Calculated properties

Compound & Symmetry & Method & Remark & ΔE$_{f}$ [eV/atom] \\
\hline
MgCd2SSe2 & Imm2 & PET-OMat-S (machine-learned potential) & - & -0.9 \\
rhombohedral AgNb$_{2}$LiO$_{6}$ & R32, no. 155 & SCAN & doubtful: it includes the strain energy of another functional's geometry & -2.3 \\